Calculated properties

At the rev-vdW-DF2 level, the surface reaction between MoO2F2* and AlH2* giving AlH2F* and MoO2F* on molybdenum (110) (remark: this method puts whole depositions too far uphill) shows a Δ_rE for separately adsorbed species of -1.07 eV.
According to rev-vdW-DF2//r2SCAN+rVV10, the reaction [CH3S]* + Mo(CO)6 → [CH3S]Mo(CO)5* + CO at a full inhibitor layer of methanethiol (bound by MeSH + OH* → CH3S* + H2O; 4.5 per nm²), less one molecule per cell, on non-crystalline Al2O3 with 7.2 surface OH groups per square nanometer (slab cell with a surface area of 1.11 nm²) (remark: not checked against measurements; one patch of a glass that a learned potential made; the slab has a lower form) has an energy of the adsorbed products relative to the separated reactants of -0.07 eV and a ΔE_rxn (separated reactants → separated products) of 0.07 eV.
At the optB88-vdW//rev-vdW-DF2 level, cyclo[C(CH2)CHCHCHCH]* → cyclo[C(CH)CHCHCHCH]* + H* on Ru(0001) (remark: not checked against measurements) shows a Δ_rE for separately adsorbed species of 0.31 eV.
According to r2SCAN+rVV10//rev-vdW-DF2, the dissociation of Ti(CH3CH(CH3)OH)(NH)* into Ti(NH)* and CH3CH(CH3)OH* on N/Ti-terminated TiN(100) (remark: this method puts whole depositions too far uphill) has a Δ_rE for separately adsorbed species of 0.78 eV.
According to RPBE//rev-vdW-DF2, the elementary step CH2OH* + * → CHOH* + H* on Rh(111) (remark: not checked against measurements) has a Δ_rE for separately adsorbed species of -0.21 eV.
According to RPBE//r2SCAN+rVV10, the reaction TiCl4 → TiCl2* + Cl* + Cl* (in which further bonds part too) on clean W(110) (slab cell with a surface area of 1.13 nm²) (remark: not checked against measurements; other bonds change too) has a reaction energy before product desorption, relative to the separated reactants, with the surface annealed of -1.91 eV.
At the r2SCAN+rVV10//rev-vdW-DF2 level, the reaction Al(N(CH3)3)* → Al* + N(CH3)3* on Al-terminated γ-TiAl(110) (remark: this method puts whole depositions too far uphill; the slab's lower magnetic state isn't used) shows a Δ_rE for separately adsorbed species of 0.38 eV.
According to HSE06-D3(BJ)//r2SCAN+rVV10 with a CCSD(T) cluster correction, the etch step (*Si)SiH2(OH) + H(g) → *Si• + SiH3(OH)(g) (H• breaking the last Si-Si back bond) on Si(111), with one H on each top Si atom (1.15 nm² cell) (remark: not checked against measurements) has a ΔE (separated reactants → separated products) of -0.94 eV.
According to rev-vdW-DF2, the elementary step Al(CH3)3* + ScBr3* → Al(CH3)3Br* + ScBr2* on Al/Sc-terminated Al3Sc(111) (remark: this method puts whole depositions too far uphill; an adsorbate has partly split) has a Δ_rE for separately adsorbed species of 1.06 eV.
According to RPBE//rev-vdW-DF2, the decomposition of CH3NH* to CH3* + NH* on the Si-terminated (10-11) facet of hexagonal-phase MoSi2 (remark: not checked against measurements) has a Δ_rE for separately adsorbed species of -0.37 eV.
At the r2SCAN+rVV10 level, the reaction AlCl3(g) → AlCl2* + Cl* (dissociative adsorption) at two neighbouring atoms of a step's edge (bare C and bare C) on stepped 4H-SiC(0001) surface with bilayer steps, H-terminated except at the reaction site (lateral cell area of 2.62 nm²) (remark: not checked against measurements) shows a ΔE_rxn from the separated reactants to the product of -1.60 eV.
According to rev-vdW-DF2//r2SCAN+rVV10, the etch step (*O)2Si(CH3)2 + HF(g) → (*O)SiF(CH3)2 + *OH (HF breaking the Si-O back bond) on a-SiO2 (4.1 Si-CH3/nm²) (cleavage of the 1.65 Å bond of the Si initially coordinated by O at 1.64 and 1.65 Å and C at 1.84 and 1.85 Å, cell area 1.45 nm²) (remark: not checked against measurements; may include the release of crowding strain; one patch of a glass that a learned potential made; one site of one small amorphous model) has a reaction energy ΔE_r (product relative to isolated reactants) of -0.31 eV.
At the RPBE//rev-vdW-DF2 level, the reaction PF2* → PF* + F* on Ni-terminated δ-Ni2Si(100) (axes b < a < c) (remark: not checked against measurements) shows a Δ_rE for separately adsorbed species of -0.09 eV.
At the optB88-vdW//rev-vdW-DF2 level, the reaction CHCOH* → CHCO* + H* on Cu(111) (remark: not checked against measurements) shows a Δ_rE for separately adsorbed species of -0.24 eV.
According to r2SCAN+rVV10, the etch step (*N)3SiF + H2O(g) → (*N)2SiF(OH) + *NH (H2O breaking the Si-N back bond) on a-Si3N4 with coverages of 4.3 nm⁻² for F and 4.3 nm⁻² for NH (attack on the 1.80 Å bond of the Si with pre-reaction bonds to F (1.58 Å) and N (1.73, 1.77, 1.80 Å), in a cell of 1.16 nm²) (remark: not checked against measurements; its edge-sharing tetrahedra may be unusually reactive; one patch of a glass that a learned potential made; one site of one small amorphous model; the surface is metastable, as it has a lower form) has a reaction energy ΔE_r (product relative to isolated reactants) of -1.69 eV.
According to rev-vdW-DF2//r2SCAN+rVV10, the reaction MoCl5 → MoCl4* + Cl* at a full inhibitor layer of (dimethylamino)trimethylsilane (bound by SiMe3(NMe2) → SiC5H14N* + ½ H2; 0.9 per nm²) on adsorbate-free (010) face of NiSi (Miller indices referred to the Pnma cell with b shortest) (slab cell with a surface area of 1.13 nm²) (remark: not checked against measurements; other bonds change too; the slab has a lower form) has an energy of the adsorbed products relative to the separated reactants of -3.41 eV.
According to r2SCAN+rVV10//rev-vdW-DF2, SiClN(CH3)2* → N(CH3)2* + SiCl* on Si-terminated RhSi(011) (MnP type, lattice parameters b < a < c) (remark: not checked against measurements) has a Δ_rE for separately adsorbed species of 0.69 eV.
At the r2SCAN+rVV10 level, the etch step *IrF3 + *F → IrF4(g) (the Ir is an adatom, and takes F from the terrace) on Ir(111) with 3.9 F/nm² on the terrace (A = 1.02 nm² per surface cell) (remark: not checked against measurements; the open-shell product is less sure) shows a ΔE_r for forming the separated products of 3.16 eV, a reaction energy of the product desorption step of 2.66 eV and a product desorption energy, starting from its lowest-energy adsorption mode found of 2.75 eV.
At the rev-vdW-DF2 on r2SCAN+rVV10 geometries level, the reaction Si-O + H2O → Si-OH + H-O of one molecule with one Si-O bond in amorphous SiOCN with 11 at.% H (Si40O40N18C10H14 model) (site-averaged over 3 representative bonds) (remark: the same calculation in r2SCAN+rVV10 missed its lab check on reaction energies; the glass is a bond-switching model; at some sites the attacked bond doesn't fully break) shows an energy of reaction from the separated gas molecule and glass, negative when energetically favored of 0.98 eV.
According to r2SCAN on r2SCAN+rVV10 geometries, the reaction P=O + HF → P(F)-OH of one molecule with one P=O bond in phosphorus-doped oxide (PSG) with 1 P per 8 Si (Si32P4O74 cell) (single site picked for low TS energy, d(P=O) = 1.46 Å, attacked P coordination 4 O, double-bond O coordination 1 P) (remark: the same calculation in r2SCAN+rVV10 missed its lab check on reaction energies; the glass is a bond-switching model) has an energy of reaction from the separated gas molecule and glass, negative when energetically favored of -0.03 eV.
According to RPBE//rev-vdW-DF2, the reaction Al(CH2CHCH2)* → Al* + CH2CHCH2* on Al/Ni-terminated NiAl(110) (remark: this method puts whole depositions too far uphill) has a Δ_rE for separately adsorbed species of 1.18 eV.
According to optB88-vdW//rev-vdW-DF2, the reaction Al(acac)(CH3)* → Al(acac)* + CH3* on Al/Ir-terminated IrAl(110) (acac: acetylacetonate) (remark: this method puts whole depositions too far uphill) has a Δ_rE for separately adsorbed species of 0.24 eV.
According to r2SCAN+rVV10//rev-vdW-DF2, the dissociation of adsorbed CH3NCH2 into adsorbed CH2NCH2 and H on the Al/Co-terminated CoAl(110) surface (remark: not checked against measurements; the slab's lower magnetic state isn't used) has a Δ_rE for separately adsorbed species of 0.00 eV.
At the RPBE//rev-vdW-DF2 level, the reaction CH3CH(CH)NC(CH3)NCH(CH)CH3* → CH3CH(C)NC(CH3)NCH(CH)CH3* + H* on Co(0001) (remark: not checked against measurements) shows a Δ_rE for separately adsorbed species of -0.13 eV.